Hf1 O4 S1 Se1 Zr1, two-dimensional structure
functional: SevenNet-0 (machine-learned potential)
remark: doubtful: the cell and its end members may not have kept one structure
mixing enthalpy ΔH_mix with respect to HfZrSeS5 and HfZrSeO5 in the same 2D structure: -150.2 meV atom⁻¹